Calculated properties

Q: What does PBE0 give for stillwellite-type barium borophosphate?
A: The ion-clamped dielectric constant is 2.69, the lowest Γ-point optical vibrational wavenumber is 84 1/cm and the wavenumber of the highest vibrational mode at the Brillouin zone center with TO–LO splitting is 1266 1/cm.

Q: What does r2SCANh give for La4Sb2O9 (space group P1)?
A: The ion-clamped dielectric constant is 3.63, the lowest Γ-point optical vibrational wavenumber is 48 1/cm and the wavenumber of the highest vibrational mode at the Brillouin zone center with TO–LO splitting is 709 1/cm.

Task: estimate the r2SCANh result for BaW3O10 (space group P2_1/c).
Answer: ion-clamped dielectric constant 3.87, lowest Γ-point optical vibrational wavenumber 36 1/cm and wavenumber of the highest vibrational mode at the Brillouin zone center with TO–LO splitting 1036 1/cm

Q: What does HSE06, on the structure from r2SCAN+U give for Fe15O16 (space group P1)?
A: The ion-clamped dielectric constant is 5.61.

Q: What does HSE06 give for K2Ti12O25 (space group P1)?
A: The ion-clamped dielectric constant is 4.44, the lowest Γ-point optical vibrational wavenumber is 54 1/cm and the wavenumber of the highest vibrational mode at the Brillouin zone center with TO–LO splitting is 1006 1/cm.

Q: What does HSE06 give for Al2Ge2O7 (space group C2/c)?
A: The ion-clamped dielectric constant is 2.86, the lowest Γ-point optical vibrational wavenumber is 106 1/cm and the wavenumber of the highest vibrational mode at the Brillouin zone center with TO–LO splitting is 1047 1/cm.

Q: What does r2SCAN0 give for LiLuF4 (space group I41/a)?
A: The ion-clamped dielectric constant is 2.16, the lowest Γ-point optical vibrational wavenumber is 132 1/cm and the wavenumber of the highest vibrational mode at the Brillouin zone center with TO–LO splitting is 597 1/cm.

Task: estimate the HSE06, on the structure from r2SCAN result for SrMnTeO6 (space group P312).
Answer: ion-clamped dielectric constant 3.82

Task: estimate the r²SCAN result for ZrGeO4 (space group I41/a).
Answer: ion-clamped dielectric constant 4.53, lowest Γ-point optical vibrational wavenumber 169 1/cm, wavenumber of the highest vibrational mode at the Brillouin zone center with TO–LO splitting 833 1/cm and average polar-mode frequency ⟨ω⟩ 260 1/cm

Task: estimate the HSE06, on the structure from r2SCAN result for Ca2LaRuO6 (space group Pc).
Answer: ion-clamped dielectric constant 4.67

Q: What does HSE06 give for DyTiO3Cl (space group C2/m)?
A: The ion-clamped dielectric constant is 4.00, the lowest Γ-point optical vibrational wavenumber is 86 1/cm and the wavenumber of the highest vibrational mode at the Brillouin zone center with TO–LO splitting is 829 1/cm.

Q: What does PBE0 give for Ag7Zr6F31 (space group R-3)?
A: The ion-clamped dielectric constant is 2.69, the lowest Γ-point optical vibrational wavenumber is -117 1/cm and the wavenumber of the highest vibrational mode at the Brillouin zone center with TO–LO splitting is 597 1/cm.

Task: estimate the r²SCAN result for HgTeI (space group C2/m).
Answer: ion-clamped dielectric constant 8.61

Q: What does r2SCANh give for barium hexatitanate (space group C2/m)?
A: The ion-clamped dielectric constant is 4.56, the lowest Γ-point optical vibrational wavenumber is 46 1/cm and the wavenumber of the highest vibrational mode at the Brillouin zone center with TO–LO splitting is 1056 1/cm.

Task: estimate the HSE06 result for BeGeAs2 (space group I-42d).
Answer: ion-clamped dielectric constant 10.58, lowest Γ-point optical vibrational wavenumber 107 1/cm and wavenumber of the highest vibrational mode at the Brillouin zone center with TO–LO splitting 559 1/cm

Q: What does r²SCAN give for Hf3SnO8 (space group P2)?
A: The ion-clamped dielectric constant is 4.32, the lowest Γ-point optical vibrational wavenumber is 109 1/cm, the wavenumber of the highest vibrational mode at the Brillouin zone center with TO–LO splitting is 774 1/cm and the average polar-mode frequency ⟨ω⟩ is 244 1/cm.

Task: estimate the r2SCANh result for Aurivillius-phase Bi2W2O9 (space group Pbcn).
Answer: ion-clamped dielectric constant 5.27, lowest Γ-point optical vibrational wavenumber 28 1/cm and wavenumber of the highest vibrational mode at the Brillouin zone center with TO–LO splitting 1047 1/cm

Task: estimate the HSE06, on the structure from r2SCAN+U result for YCr(BO3)2 (space group R-3).
Answer: ion-clamped dielectric constant 3.49

Q: What does r2SCANh give for strontium peroxide (space group I4/mmm)?
A: The ion-clamped dielectric constant is 3.00, the lowest Γ-point optical vibrational wavenumber is 126 1/cm and the wavenumber of the highest vibrational mode at the Brillouin zone center with TO–LO splitting is 958 1/cm.

Task: estimate the HSE06, on the structure from r2SCAN+U result for Mg3VO4 (space group Pm-3m).
Answer: ion-clamped dielectric constant 3.51

Task: estimate the r²SCAN result for LiNbO3-type ZnSnO3 (space group R3c).
Answer: ion-clamped dielectric constant 4.32, lowest Γ-point optical vibrational wavenumber 110 1/cm, wavenumber of the highest vibrational mode at the Brillouin zone center with TO–LO splitting 705 1/cm and average polar-mode frequency ⟨ω⟩ 194 1/cm

Q: What does r2SCAN0 give for cadmium aluminate (space group R-3)?
A: The ion-clamped dielectric constant is 2.71, the lowest Γ-point optical vibrational wavenumber is 55 1/cm and the wavenumber of the highest vibrational mode at the Brillouin zone center with TO–LO splitting is 959 1/cm.

Task: estimate the r2SCANh result for Cs3IO5 (space group Cmcm).
Answer: ion-clamped dielectric constant 2.82, lowest Γ-point optical vibrational wavenumber 44 1/cm and wavenumber of the highest vibrational mode at the Brillouin zone center with TO–LO splitting 785 1/cm

Task: estimate the r²SCAN result for calcium ferrite-type strontium indate.
Answer: ion-clamped dielectric constant 4.18, lowest optical phonon frequency 71 1/cm, wavenumber of the highest vibrational mode at the Brillouin zone center with TO–LO splitting 607 1/cm and Pekar factor 1/ε_∞ − 1/ε_0 0.164

Q: What does r2SCANh give for In2SnO5 (space group Cmcm)?
A: The ion-clamped dielectric constant is 3.68, the lowest Γ-point optical vibrational wavenumber is 90 1/cm and the wavenumber of the highest vibrational mode at the Brillouin zone center with TO–LO splitting is 780 1/cm.

Q: What does HSE06 give for TiSnO4 (space group Cmmm)?
A: The ion-clamped dielectric constant is 4.76, the lowest Γ-point optical vibrational wavenumber is -106 1/cm and the wavenumber of the highest vibrational mode at the Brillouin zone center with TO–LO splitting is 821 1/cm.

Q: What does r²SCAN give for Sr2ZnSbP (space group Cmc21)?
A: The ion-clamped dielectric constant is 8.62, the lowest Γ-point optical vibrational wavenumber is 55 1/cm, the wavenumber of the highest vibrational mode at the Brillouin zone center with TO–LO splitting is 329 1/cm, the ω_min of the polar optical modes is 55 1/cm and the birefringence Δn at zero frequency is 0.248.

Task: estimate the HSE06, on the structure from r2SCAN result for Na3Nb4O12 (space group P1).
Answer: ion-clamped dielectric constant 4.79

Q: What does r²SCAN give for magnesium orthotellurate (space group R-3)?
A: The ion-clamped dielectric constant is 3.11.

Q: What does r²SCAN give for Na3CuO2 (space group Ibam)?
A: The ion-clamped dielectric constant is 3.55, the lowest Γ-point optical vibrational wavenumber is 104 1/cm, the wavenumber of the highest vibrational mode at the Brillouin zone center with TO–LO splitting is 598 1/cm, the ω_min of the polar optical modes is 118 1/cm and the birefringence Δn at zero frequency is 0.0533.

Task: estimate the HSE06, on the structure from r2SCAN+U+rVV10 result for Sr2CoO3 (space group Immm).
Answer: ion-clamped dielectric constant 4.07

Task: estimate the HSE06, on the structure from r2SCAN result for Gd2MgO4 (space group Pnma).
Answer: ion-clamped dielectric constant 3.88